At the PBE level, the (110) surface of CePa3 in Pm-3m shows an electron work function of 3.26 eV.

At the PBE level, the (110) facet of Heusler Co$_2$ZrSn in Fm$\bar{3}$m, no. 225 shows an electron work function of 3.99 eV.

At the r²SCAN level, the (11$\bar{2}$0) facet of CuZnS$_2$ in P3m1, no. 156 shows an electron work function of 5.98 eV.

At the r²SCAN level, the (11$\bar{2}$) facet of BaThB$_2$C$_2$ in C2/m, no. 12 shows an electron work function of 2.34 eV.

According to r²SCAN, the (001) surface of CaHfPd2 in P4/mmm has an electron work function of 2.11 eV.

At the PBE level, the (010) facet of LaRe$_4$Si$_2$ in Cmmm, no. 65 (same facet, different termination) shows an electron work function of 2.20 eV.

At the r²SCAN level, the (010) facet of CsTaNbS$_4$ in Pm, no. 6 shows an electron work function of 0.81 eV.

According to r²SCAN+rVV10, the (10-17) surface of Ta3Mo2C4 in R-3m has an electron work function of 3.72 eV.